Computed values

## bare W(110), reaction Hf(NMe2)4 → C8H23HfN4* + H* (by C-H scission; Hf(NMe2)4 = tetrakis(dimethylamido)hafnium) at a full inhibitor layer of butanal (bound by butanal → C4H7O* + ½ H2; 4.0 per nm²), less one molecule per cell,, 1.48 nm² cell, gas at 10 Pa
transition-state theory on optB88-vdW//r2SCAN+rVV10 results
remark: not checked against measurements; assumes that the H is carried off; with estimated vibrations
log10(r$_{net}$ / s⁻¹) per site at 150 °C, competing reactions neglected: -0.9
log10(r$_{net}$ / s⁻¹) per site at 250 °C, competing reactions neglected: -2.0
log10(r$_{net}$ / s⁻¹) per site at 350 °C, competing reactions neglected: -2.7

## amorphous Si$_3$N$_4$ with surface densities of 4.3 NH$_2$ and 4.3 NH per nm², reaction N-H* + SiMe(NMe2)3 → N-SiMe(NMe2)2* + HNMe2 (SiMe(NMe2)3 = tris(dimethylamino)(methyl)silane), surface cell area 1.16 nm², p = 10 Pa
transition-state theory on HSE06-D3(BJ)//r2SCAN+rVV10 results
remark: r2SCAN+rVV10 missed its lab check on sticking probabilities; its edge-sharing tetrahedra may be unusually reactive; one patch of a glass that a learned potential made; the slab has a lower form
log10(r$_{net}$ / s⁻¹) per site at 150 °C, competing reactions neglected: -12.9
log10(r$_{net}$ / s⁻¹) per site at 250 °C, competing reactions neglected: -11.2
log10(r$_{net}$ / s⁻¹) per site at 350 °C, competing reactions neglected: -9.9
log10(r$_{net}$ / s⁻¹) per site at 450 °C, competing reactions neglected: -9.1